Calculated properties

1. Sn3S2Se4, Bi(Sn) (next to 3 S and 3 Se) in a sheet, 1/9 substitution: hybrid DFT (HSE06) electron affinity 6.20 eV